cubic BN, -1.5% uniaxial strain along [110] / PET-OMat-S (machine-learned potential) / energy difference ΔE with respect to the unstrained lattice: 3.939 meV atom⁻¹ / uniaxial stress σ (positive in tension): -13.83 GPa